Calculated properties

a-InGaZnO4 (cooling rate 270 K/ps), In atom (neighbours O at 2.15, 2.26, 2.30 and 2.31 Å; nearest metal Zn at 3.13 Å; 3.27 Å from the defect) with the most spin in its sphere at an O vacancy holding one H (charge 0; as H on metal; the missing O was bonded to 2 In and 1 Ga; nearest metals Ga at 1.7 Å, In at 2.3 Å, In at 3.3 Å, Ga at 3.5 Å and Zn at 3.7 Å) | HSE06 on r2SCAN geometries (remark: a learned potential made the glass; this form is never the stable one in HSE06) | s-orbital spin population in the atom's PAW sphere 0.259 electrons | p-electron spin moment of the atom within its PAW sphere 0.080 electrons | d spin density integrated over the atom's PAW sphere 0.002 electrons